DFT results

Task: estimate the ωB97M-V/SMD//B3LYP-D4 result for the aqueous cleavage of the Hf-O bond of Hf(OH)3-OTi(OH)3 (a cluster model of doped or mixed HfO2) by F⁻ (3 further explicit waters, etchant at 1 mol/L, a path on which the metal first binds the new group) (remark: this method missed its lab check; the metal has fewer neighbors than in many solids, so may react far more easily than its film; the metal may hold too few waters; ωB97M-V's barriers on metals are below measured ones; forms with a further bridge, which can be much lower, were left out).
Answer: continuum solvation correction ΔΔG_solv to the free-energy barrier at 25 °C -5.2 kJ mol⁻¹, zero-point vibrational energy (ZPVE) contribution to the Gibbs energy of activation at 25 °C 0.9 kJ mol⁻¹, finite-temperature enthalpy correction to the Gibbs free energy barrier (without ZPVE) at 25 °C -2.9 kJ mol⁻¹ and −TΔ‡S (25 °C) 5.8 kJ mol⁻¹